According to rev-vdW-DF2, CHOH* dissociation to HCO* + H* at the (110) surface of tungsten (remark: not checked against measurements) has a reaction energy (each species adsorbed separately) of -1.54 eV.

According to HSE06-D3(BJ)//r²SCAN+rVV10, the reaction SiH4(g) → SiH3* + H* (dissociative adsorption) at two neighbouring atoms of a step's edge (bare Si and bare Si) on otherwise H-terminated Si(001)-(2×1) with nonrebonded SB steps (4.73 nm² cell) (remark: not checked against measurements) has an adsorption energy before reaction (negative if bound) of -0.33 eV and a reaction energy (from the separated reactants to the product) of -2.45 eV.

According to detailed balance with unit sticking on RPBE//rev-vdW-DF2, atomic Br adsorbed on N-terminated ε-TaN(10-11) (remark: the same calculation in rev-vdW-DF2 missed its lab check on binding energies) has a log10 of the desorption rate constant in s⁻¹ (200 °C) of -25.5, a log10 of the desorption rate constant in s⁻¹ (300 °C) of -18.6 and a log10 of the desorption rate constant in s⁻¹ (400 °C) of -13.8.

At the ωB97X-D3(BJ) level, gaseous HfF3Cl (name: chlorotrifluorohafnium) shows a zero-point energy of 0.194 eV, a lowest harmonic wavenumber of 126 cm-1 and a highest harmonic wavenumber of 674 cm-1.

According to HSE06, substitutional Ni on the Ga site (Ni_Ga) in monoclinic gallium oxide (on the Ga site with 6 O neighbours at a mean 2.00 Å, net spin 1 μB at charge 0 and 2 μB at charge -1) has a transition level above valence band (0/-1) of 1.77 eV and a transition level below conduction band (0/-1) of 2.44 eV.

According to rev-vdW-DF2//r²SCAN+rVV10, the reaction O-[C3H9Si]* + Ru(EtCp)2 → O-Ru(EtCp)* + [C3H9Si]EtCp (Ru(EtCp)2 = bis(ethylcyclopentadienyl)ruthenium) at a full inhibitor layer of (dimethylamino)trimethylsilane (bound by SiMe3(NMe2) + H* → SiC3H9* + C2H7N; 3.9 per nm²), less one molecule per cell, on amorphous Ta2O5 with 4.7 OH per nm² (1.27 nm² cell) (remark: not checked against measurements; a higher saddle may lie on the way; from a constrained structure, not a true saddle; one patch of a glass that a learned potential made; the slab has a lower form) has a transition-state energy (relative to the separated reactants) of 2.36 eV.

According to LC-ωPBE-D3(BJ)/SMD//B3LYP-D4, hydrolytic cleavage of the silicon–nitrogen bond of the SiCN model compound Si(NH₂)₃-NHSi(CH₃)₃ by H2O in an aqueous medium (3 further explicit waters, in pure water, associative path) (remark: this method missed its lab check; ωB97M-V's Si-N barriers are far below those from measured etch rates) has a Gibbs energy barrier at 25 °C (largest rise from the reactants or any minimum reached first) of 75.3 kJ/mol and a log10 of the Eyring rate per bond in s⁻¹ (25 °C, in pure water) of -0.4.

According to r²SCAN+rVV10, the reaction Si-H* + TiCl4 → Si-TiCl3* + HCl (ligand exchange on a hydrogen-ended surface) on H-terminated Si₀.₅Ge₀.₅(100)-(2×1) with one H per dimer atom (1.22 nm² cell) (remark: one random arrangement of the alloy) has a zero-point correction to the activation barrier (from the adsorbed state) of -0.08 eV, a zero-point correction to the transition-state energy (relative to the separated reactants) of -0.07 eV, a zero-point correction to the adsorption energy before reaction of 0.02 eV and a zero-point correction to the reaction energy (from the separated reactants to the separated products) of -0.05 eV.

At the LDA on r²SCAN+rVV10 geometries level, a zero-bias MIM junction of FE Hf₀.₅Zr₀.₅O₂(001) (Pca2_1) with W(111) on both sides (8 cation planes thick, ordered alloy, bcc W strained to fit the film, abrupt single-domain model, polarization counted from cubic fluorite) (remark: not checked against measurements; the electrode is strained by up to 6.7%) shows an out-of-plane electric field in the film (negative if it opposes the polarization) of 3.3 MV/cm.

According to r2SCAN, Cu segregant at the O-terminated Rh(111)/SiO₂(0001) coincidence interface (SiO₂ as α-quartz) (one solute atom per 0.81 nm², matched at 13:4 surface cells, rotated by 13.9°, SiO2 strained by -1.5% and -1.5%) (remark: not checked against measurements; an idealized interface, with no sites tried inside the SiO2) has a segregation energy from a substitutional site in bulk Rh (negative if bound) (most stable site) of -0.55 eV.

At the PBEsol level, HfO₂:Y (Pca2₁, 12.5% cation-site substitution, 3.12% of O sites vacant for charge balance) ((111) film at 0% biaxial strain, one quasi-random Hf28Y4O62 cell, single domain, axis 1 the long one and 3 along the polarization as counted from fluorite) (remark: not checked against measurements) shows an elastic constant C44 of 73 GPa, an elastic constant C55 of 54 GPa and an elastic constant C66 of 99 GPa.

At the transition-state theory on r²SCAN+rVV10 level, the reaction MoCl5 → MoCl4* + Cl* at a full inhibitor layer of ethanol (bound by EtOH → C2H5O* + ½ H2; 6.7 per nm²), less one molecule per cell, on bare TiN(100) slab (1.78 nm² cell, gas at 10 Pa) (remark: not checked against measurements; from a constrained structure, not a true saddle; with estimated vibrations) shows a log10 of the prefactor of the reaction from the adsorbed state in s⁻¹ (400 °C) of 13.2 and a log10 of the rate constant of the reaction from the adsorbed state in s⁻¹ (400 °C) of 5.3.

At the DLPNO-CCSD(T)/CBS//B3LYP-D4 plus ωB97M-V/SMD solvation with no outer waters and a literature proton hydration energy level, the aqueous equilibrium [NbOCl(OH)2(H2O)2] ⇌ [NbOCl(OH)3(H2O)]⁻ + H⁺ (remark: the same calculation in ωB97M-V/SMD missed its lab check; the method's mean absolute error on like measurements is 4.4 log units) shows a pKa at 25 °C of 6.1.

At the HSE06 level, substitutional Al on the Ta site (Al_Ta) in ferroelectric lithium tantalate (with the pure elements as reservoirs) (remark: a hybrid suits this metal reservoir poorly; not checked against measurements) shows a formation energy with Fermi level in mid gap of 2.93 eV, a most stable charge with Fermi level in mid gap of -2 e and a formation energy with Fermi level at valence band top (charge -2) of 8.41 eV.

At the r²SCAN+rVV10 level, wurtzite-phase AlN in which arsenic occupies 8.33% of the anion positions (stress-free, Al48N44As4 cell) shows a longitudinal sound speed along c at open circuit of 10.58 km/s.

At the scalar-relativistic ωB97M-V level, an isolated pair of neutral Br and La atoms (lowest electronic state found, classical scattering by the repulsive part of the potential, by centre-of-mass energy) (remark: not checked against measurements) shows a momentum-transfer cross section (at 100 eV) of 5.59 Å², a momentum-transfer cross section (at 300 eV) of 3.41 Å², a momentum-transfer cross section (at 1000 eV) of 1.83 Å² and a momentum-transfer cross section (at 3000 eV) of 0.962 Å².

At the r²SCAN-D4//ωB97X-D3(BJ) level, the gas-phase dissociative electron attachment e⁻ + TaCl3(NEtMe) → TaCl3⁻ + NEtMe (remark: not checked against measurements; a ground state's spin is unsure) shows a thermochemical threshold energy at 0 K of 2.42 eV.

According to DD-RSH-CAM, substitutional Cd on the C site (Cd_C) in 4H-silicon carbide (on the 2b site with 4 Si neighbours at a mean 1.88 Å) has a distance from the Cd atom to its nearest neighbour, Si (charge -2) of 2.24 Å and a displacement of the Cd atom from the lattice site (charge -2) of 0.02 Å.

At the transition-state theory on rev-vdW-DF2//r²SCAN+rVV10 level, the reaction O-H* + Ge2H6 → O-GeH2(GeH3)* + H2 on dehydrated surface of amorphous SiO₂ bearing strained, exposed Si centers and 1.4 free OH groups per square nanometer (1.45 nm² cell, gas at 10 Pa) (remark: this method missed its lab check on sticking probabilities; one patch of a glass that a learned potential made; the slab has a lower form; with estimated vibrations) shows a log10 of the net rate per site in s⁻¹, ignoring competing reactions (150 °C) of -17.5, a log10 of the net rate per site in s⁻¹, ignoring competing reactions (250 °C) of -14.3, a log10 of the net rate per site in s⁻¹, ignoring competing reactions (350 °C) of -12.1 and a log10 of the net rate per site in s⁻¹, ignoring competing reactions (450 °C) of -10.5.

At the ωB97M-V//ωB97X-D3(BJ) level, the gas-phase dissociation Nb(NtBu)Cl⁻ → Nb(NtBu)⁻ + Cl (remark: not checked against measurements; a ground state's spin is unsure) shows a dissociation energy at 0 K of 5.28 eV.

At the RPBE ΔSCF on r²SCAN+rVV10 geometries level, a surface Mo atom (bonded to H and 10 Mo; level with the adsorbate-free surface's top heavy atom; one of 3 alike) beside the adsorbed product of the step NH2* → NH* + H* (earlier: NH2 is adsorbed alone) on adsorbate-free Mo (110) facet (coverage 0.89 per nm²) (remark: the product may have lower forms) shows a core-level Mo 3d5/2 binding energy (from the Fermi level, calibrated to one measured line) of 227.71 eV and a core-level Mo 3d5/2 binding-energy shift (relative to the substrate's own line) of -0.18 eV.

According to r2SCAN, wz-AlN with Sc on 25% of all cation sites, added plane by plane to adjacent (0001) layers (stress-free, Al36Sc12N48 cell) (remark: the same calculation in r2SCAN+rVV10 missed its lab check) has an electromechanical coupling kt² of 6.0 %.

According to RPBE//r²SCAN+rVV10, the reaction H(g) + H* → H2(g) (abstraction by a radical) at a surface Ge atom on H-covered Ge(111) (1.25 nm² cell) (remark: not checked against measurements) has a reaction energy (from the separated reactants to the separated products) of -1.63 eV, a reaction energy (from the separated reactants to the adsorbed products, before desorption) of -1.62 eV and a desorption energy of the gaseous product of -0.01 eV.

At the binary-encounter-Bethe (BEB) theory on Hartree-Fock orbitals with an ωB97M-V threshold level, gaseous GaMe(nPr) (name: methyl(propyl)gallium) (remark: not checked against measurements) shows a total electron-impact ionization cross section at 50 eV of 13.9 Å², a total electron-impact ionization cross section at 70 eV of 14.6 Å², a total electron-impact ionization cross section at 100 eV of 14.1 Å², a total electron-impact ionization cross section at 200 eV of 11.2 Å², a total electron-impact ionization cross section at 500 eV of 6.68 Å² and a total electron-impact ionization cross section at 1000 eV of 4.12 Å².